Simulation summary

formula & system & method & remark & reaction energy [eV] \\
\hline
clean molybdenum (110) surface & reaction OMe* → O* + CH3* (ligand's decomposition on a metal; following MeOH → OMe* + H), cell cross-section 1.12 nm² parallel to the surface & RPBE//r2SCAN+rVV10 & not checked against measurements & -1.31 \\